Q: What does r2SCAN give for a Zn atom (bonded to 4 O; 3.03 Å from the defect) at an O vacancy (charge +2; the missing O was bonded to 4 Zn; nearest metals Zn at 2.5 Å, Zn at 2.6 Å, Zn at 2.6 Å, Zn at 2.9 Å and Zn at 3.0 Å) in amorphous phase of In-Ga-Zn-O with 5:1:6 cation stoichiometry (remark: not checked against measurements; a learned potential made the glass; without the cell's charged background, about 0.2 eV higher per unit of positive charge; with the core hole its sign may differ)?
A: The Zn 1s XPS binding energy shift (initial-state approximation) referenced to the mean of all Zn sites in the defect-free film is 0.16 eV and the initial-state ΔBE(Zn 1s) vs. the same atom without the defect is 0.33 eV.

Task: estimate the r2SCAN result for a Zn atom (bonded to 4 O; 3.45 Å from the defect) at an O vacancy holding two H (charge +2; as one H on metal and a hydroxyl; the missing O was bonded to 2 In and 2 Zn; nearest metals Zn at 1.9 Å, Zn at 1.9 Å, In at 2.6 Å, In at 2.9 Å and Zn at 3.3 Å) in amorphous In-Zn-O with In:Zn = 1:5 (remark: not checked against measurements; a learned potential made the glass; without the cell's charged background, about 0.2 eV higher per unit of positive charge; with the core hole its sign may differ).
Answer: Zn 1s XPS binding energy shift (initial-state approximation) referenced to the mean of all Zn sites in the defect-free film -0.11 eV and initial-state ΔBE(Zn 1s) vs. the same atom without the defect 0.00 eV